Computed values

Q: What does r²SCAN+rVV10 give for NaAuI6 (space group P-1)?
A: The calculated E_gap is 1.09 eV.

Q: What does r2SCAN give for Ru1 Y1 Zn2 (space group P21/m)?
A: The reflectivity (450 nm) is 54 %, the reflectivity (550 nm) is 59 %, the reflectivity (633 nm) is 61 % and the reflectivity (650 nm) is 61 %.

Q: What does r2SCAN give for Co9 Sc1 Zr2 (space group R-3m)?
A: The plasma energy ħω_p is 2.78 eV, the root-mean-square Fermi velocity is 2.04 ×10⁵ m/s, the ρλ is 16.7 ×10⁻¹⁶ Ω m², the ħω_p,min is 2.66 eV, the plasma frequency along the direction where it is highest is 2.83 eV and the electrical resistivity times electron mean free path (ρ·λ) for transport along the best axis is 16.0 ×10⁻¹⁶ Ω m².

Task: estimate the r2SCAN result for H1 O2 Rh1 (space group Pmn21).
Answer: density-of-states mass of conduction electrons 3.1 m0, 300 K effective density of conduction-band states NC 1.4e+20 cm^-3, gap to the next-higher conduction band 0.11 eV, hole eff. mass 2.4 m0, density-of-states mass md* for holes 8.6 m0 and effective density of states in the valence band at 300 K 6.3e+20 cm^-3

Task: estimate the r2SCAN result for Ga1 Hf1 Pd1 Pt1 (space group F-43m).
Answer: formation energy from the elements -0.86 eV per atom

Task: estimate the r2SCAN result for Ga12 Pt6 Sr1 (space group R-3m).
Answer: minimum Pt–Ga interatomic distance 2.51 Å and minimum Sr–Ga interatomic distance 3.25 Å

Q: What does r²SCAN+rVV10 give for C21H15FO2S (space group P21)?
A: The formation energy from the elements is -0.11 eV per atom.

Task: estimate the r²SCAN+rVV10 result for Cl8 Cs3 K1 Zn2 (space group P-3m1).
Answer: avg. Bader vol. (Cs) 40.5 Å3, avg. Bader vol. (K) 18.8 Å3, avg. Bader vol. (Zn) 12.5 Å3 and avg. Bader vol. (Cl) 36.2 Å3

Q: What does r2SCAN give for ZnGe2P (space group Pmm2)?
A: The minimum Ge–P interatomic distance is 2.31 Å, the minimum Zn–P interatomic distance is 2.35 Å and the Ge–Ge nearest-neighbor distance is 2.46 Å.

Task: estimate the r²SCAN+rVV10 shifted to the HSE06 gap result for Ag4 Cl6 Pb1 (space group Cm).
Answer: b-axis refractive index at 589 nm 2.13, refractive index at 589 nm for light polarized nearly perpendicular to the ab plane 2.17 and index of refraction at 589 nm along a principal axis tilted 4° from a 2.21

Q: What does r²SCAN+rVV10 give for K2PdBi2 (space group Cmcm)?
A: The ∂Eg/∂p is -18.9 meV/GPa, the calculated ∂Eg/∂(ln V) is 0.38 eV, the calculated volume deformation potential of the minimum direct band gap is 0.91 eV and the bulk modulus of elasticity is 19.9 GPa.

Q: What does r²SCAN + SOC give for Ag2 F6 Pd1 (space group P42/mnm)?
A: The Eg (r2SCAN+SOC) is 0.98 eV.